Computed values

HSE06 run on monoclinic HfO2 in P21/c, F on O's site next to a vacancy of O, on the O site with 4 Hf neighbours at a mean 2.20 Å and the O site with 3 Hf neighbours at a mean 2.08 Å, net spin 1 μB at charge +2 and 0 μB at charge +1, in a metastable form at charge +2 (remark: the pair isn't bound at some charges; the host also self-traps holes; such values missed their lab check) finished: PL band width W(0 K) for hole capture by the +1 state = 0.49 eV
HSE06 run on beta-silicon nitride in P63/m, Ti interstitial (Ti_i), spin state with total moment 3 μB for defect charge +1 and 2 μB for defect charge 0 (remark: one charge is never the lowest (negative U); such values missed their lab check) finished: PL band width W(0 K) for hole capture by the 0 state = 0.55 eV